| Formula | Symmetry | Case | Theory | Remark | Result |
|---|---|---|---|---|---|
| cubic BaCoZn3 | Pm-3m | - | SevenNet-l3i5 (machine-learned potential) | - | K0 58 GPa |
| In6N4PAs | P3m1 | - | PET-OMAD-S (machine-learned potential) | - | K0 92 GPa |
| trigonal Sn3HfS3Se5 | P3m1 | - | LDA | - | calculated VBM–CBM gap 0.5 eV |
| monoclinic ZrTiTe4 | P2/m | - | HSEsol | doubtful: the average over energy may be far from the value at the Fermi level itself, and can even change the other way | electronic DOS in a window of about ±0.2 eV centered on the Fermi energy 0.211 states/eV per atom |
| cubic La3Li3Bi4 | I-43d | - | MACE-MPA-0 (machine-learned potential) | - | lowest zone-center optical phonon frequency (negative if imaginary) 54.48 cm^-1 |
| tetragonal Ni5GaP | P4/mmm | biaxially strained by +2% in the (100) plane | LDA | - | average volume per atom 11 Å³ per atom |
| BaCaTi2O6 | Pmm2 | -1.2% biaxial strain in the (100) plane | GW (G0W0 from r2SCAN) | - | calculated minimum direct band gap 3.921 eV |
| orthorhombic RuCo3Ni2 | Amm2 | - | r2SCAN | - | K0 228 GPa |